At the PET-OMat-S+D3(BJ) (machine-learned potential) level, AgGaP2S6 (C2) shows a modulus of rigidity (Hill average) of 14.42 GPa, an aggregate Young's modulus Y (VRH) of 37.47 GPa and a Poisson's ratio (Voigt–Reuss–Hill average) of 0.299.

At the r2SCAN+D3(BJ) level, Sb2Te3Se2 (Cm) shows a modulus of rigidity (Hill average) of 8.26 GPa, an aggregate Young's modulus Y (VRH) of 20.13 GPa, a maximum phonon frequency at Γ (simulation cell) of 220.3 cm-1, a Poisson's ratio (Voigt–Reuss–Hill average) of 0.219, a polycrystalline longitudinal sound velocity of 2.094 km s⁻¹ and a polycrystalline shear wave velocity of 1.256 km s⁻¹.